Computed values

[r2SCAN+rVV10] Hf solute at the Cu(111)∥BLG coincidence-lattice interface, most stable site, one solute atom per 0.66 nm², matched at 12:13 surface cells, rotated by 16.1°, graphene strained by -1.5% and -1.5% (remark: an idealized interface, with no sites tried inside the graphene): minimum Hf-C distance from the solute = 2.64 angstrom, minimum Hf-Cu distance from the solute = 2.68 angstrom, Bader charge of the Hf solute = 1.60 e, on-site moment of the Hf solute by Hirshfeld population analysis = 0.00 μ_B, Voronoi cell volume of the Hf solute = 14.8 Å^3